{"compound": "La3Cu2", "space_group": "P4/mbm", "method": "r²SCAN", "interband contribution to ε2 at 3 eV": 7.3, "interband contribution to ε2 at 5 eV": 5.5}
{"compound": "LaIrPdP2", "space_group": "P4/nmm", "method": "r²SCAN", "interband contribution to ε2 at 3 eV": 10, "interband contribution to ε2 at 5 eV": 9.6}
{"compound": "La6AgGa5", "space_group": "Immm", "method": "r²SCAN", "interband contribution to ε2 at 0.5 eV": 48, "interband contribution to ε2 at 0.75 eV": 40, "interband contribution to ε2 at 1 eV": 47, "interband contribution to ε2 at 1.25 eV": 41, "interband contribution to ε2 at 1.5 eV": 32, "interband contribution to ε2 at 2 eV": 22}
{"compound": "V2GaSn2", "space_group": "Cmce", "method": "r²SCAN", "interband contribution to ε2 at 0.5 eV": 51, "interband contribution to ε2 at 0.75 eV": 39, "interband contribution to ε2 at 1 eV": 34, "interband contribution to ε2 at 1.25 eV": 28, "interband contribution to ε2 at 1.5 eV": 27, "interband contribution to ε2 at 2 eV": 26}
{"compound": "ErPt2Si", "space_group": "Pnma", "method": "r²SCAN", "interband contribution to ε2 at 0.5 eV": 33, "interband contribution to ε2 at 0.75 eV": 27, "interband contribution to ε2 at 1 eV": 20, "interband contribution to ε2 at 1.25 eV": 22, "interband contribution to ε2 at 1.5 eV": 20, "interband contribution to ε2 at 2 eV": 21}
{"compound": "BaTe5", "space_group": "Cmmm", "method": "r2SCAN+rVV10", "interband contribution to ε2 at 0.5 eV": 33, "interband contribution to ε2 at 0.75 eV": 34, "interband contribution to ε2 at 1 eV": 32, "interband contribution to ε2 at 1.25 eV": 33, "interband contribution to ε2 at 1.5 eV": 42, "interband contribution to ε2 at 2 eV": 23}
{"compound": "CaLaPt4Sn2", "space_group": "P-6m2", "method": "r²SCAN", "interband contribution to ε2 at 0.5 eV": 72, "interband contribution to ε2 at 0.75 eV": 34, "interband contribution to ε2 at 1 eV": 26, "interband contribution to ε2 at 1.25 eV": 16, "interband contribution to ε2 at 1.5 eV": 11, "interband contribution to ε2 at 2 eV": 9.4}
{"compound": "Ca3PtGa3", "space_group": "C2/m", "method": "r²SCAN", "interband contribution to ε2 at 3 eV": 7.9, "interband contribution to ε2 at 5 eV": 6.1}